We ran HSE06 hybrid DFT on a (10-10)-oriented CaSn<sub>2</sub>Te<sub>3</sub> surface (P-3m1) (7.7 Å thin film) and found that its nearest-neighbor distance averaged over all atoms is 2.934 Å, its slab thickness between the outermost nuclei is 6.458 Å and its shortest interatomic contact is 2.836 Å.
When a (001)-oriented K<sub>2</sub>TlBr<sub>3</sub> surface (Immm) (13.9 Å thin film) is calculated with WC, the calculated lowest direct band-gap energy E<sub>dir</sub> is 3.546 eV.
We ran r2SCAN meta-GGA on substitutional Pd on the Co site (site 2 of 2) in RhCo<sub>2</sub>Ni<sub>3</sub>Al<sub>6</sub> (Amm2) (site fraction 1/4) (remark: doubtful) and found that its total spin moment m<sub>s</sub> of the cell is 3.924 μ_B.
When SiSe<sub>2</sub> (silicon diselenide) (P2<sub>1</sub>/c) is calculated with HSE06+D3(BJ), the formation energy is -0.50 eV per atom. Measurements on SiSe2 (phase not stated) find a formation enthalpy of -177.6 kJ/mol (single crystal, 298.15 K, fluorine combustion calorimetry).
When ScRuGa (P-62m) is calculated with HISS, the electronic DOS in a window of about ±0.4 eV centered on the Fermi energy is 0.333 states/eV per atom.
When the (010) surface of Ca2SnSe4 (Pbam) (5.8 Å film) is calculated with HSEsol, the calculated lowest direct band-gap energy E<sub>dir</sub> is 1.897 eV.
When a neutral Ge vacancy (site 3 of 3) in Sn<sub>2</sub>Ge<sub>3</sub>SSe<sub>4</sub> (Cm) (30-atom supercell) is calculated with DFT (PBEsol), the calculated E<sub>LUMO</sub> − E<sub>HOMO</sub> is 0.000 eV.
When substitutional vanadium on the Ge site in Ag<sub>2</sub>In<sub>2</sub>GeSe<sub>6</sub> (Cc) (site fraction 1/4) is calculated with PET-OMat-S (machine-learned potential), the substitution energy E<sub>sub</sub> is -0.52 eV.
We ran r2SCAN meta-GGA on a (001)-oriented BaSn<sub>2</sub>O<sub>3</sub> surface (Imma) (15.4 Å thin film) and found that its nearest-neighbor distance averaged over all atoms is 2.171 Å, its slab thickness between the outermost nuclei is 13.63 Å and its shortest interatomic contact is 2.014 Å.
We ran PET-MAD-S 1.6 (machine-learned potential) on HfZr<sub>3</sub>Re<sub>8</sub> (P3m1) and found that its mean atomic volume is 17.4 Å³/atom.
When a neutral W vacancy (site 2 of 8) in Ta<sub>3</sub>NbW<sub>8</sub> (P3m1) (36-atom supercell) is calculated with r2SCAN meta-GGA, the mean outward displacement of first-shell atoms from the defect site is -0.041 Å and the maximum displacement of a host atom from its unrelaxed position is 0.128 Å.
When substitutional Si on the Te site in stannite-type Cu<sub>2</sub>ZnGeTe<sub>4</sub> (site fraction 1/16) is calculated with r2SCAN meta-GGA, the substitution energy E<sub>sub</sub> is 1.83 eV.
When substitutional Na on the Zr site in ZrTiAu<sub>6</sub> (C2/m) (site fraction 1/4) is calculated with PET-OMAD-S (machine-learned potential), the substitution energy E<sub>sub</sub> is 1.50 eV.
We ran DFT (PBEsol) on Pt<sub>2</sub>Ag<sub>3</sub> (P4<sub>2</sub>/m) (remark: without LO-TO splitting) and found that its highest phonon wavenumber at q = 0 (without LO–TO splitting) is 190 cm-1.
When a neutral Ti vacancy in Sc<sub>4</sub>TiN<sub>5</sub> (I4/mmm) (50-atom supercell) is calculated with DFT (PBEsol), the electronic DOS in a window of about ±0.4 eV centered on the Fermi energy is 0.081 states/eV per atom.
We ran DFT (PBEsol) on a film with its surfaces parallel to the (11-20) planes of La<sub>2</sub>Rh (ca. 8 Å thick) and found that its unit-cell edge length a is 6.153 Å, its b-axis lattice constant is 7.354 Å, its nearest-neighbor distance averaged over all atoms is 2.731 Å and its out-of-plane distance between the outermost atoms is 6.161 Å.